{"compound": "orthorhombic Ti3Mo", "space_group": "Cmcm", "method": "PBEsol", "ΔE_f [eV atom⁻¹]": -0.04}
{"compound": "trigonal Nb2Ru", "space_group": "P-3m1", "method": "PBEsol", "ΔE_f [eV atom⁻¹]": -0.23}